Within transition-state theory on rev-vdW-DF2//r²SCAN+rVV10 (no better than guessing on published processes), the initial uptake of tricarbonyl(trimethylenemethane)ruthenium after the inhibitor bis(dimethylamino)dimethylsilane (100 Pa; a layer with a one-molecule gap in each cell wherever it stays, which leaves SiOCH with none) on TiN(111), with a full layer of O in the places of the next N, and H on one O in three versus methylated amorphous SiO2 (a model of SiOCH), with 2.8 Si-CH3 and 1.4 OH per nm² (partial pressure of the precursor: 10 Pa) (remark: this method missed its lab check on sticking probabilities; first steps on ideal surfaces, not a film's selectivity; one patch of a glass that a learned potential made; the slab may have a lower form; this approach missed its lab check on selectivity; uptake on SiOCH may be too low; uptake on oxidised TiN is rough) is found to have a log10 of the uptake rate on oxidised TiN over that on SiOCH (150 °C) of -4.8.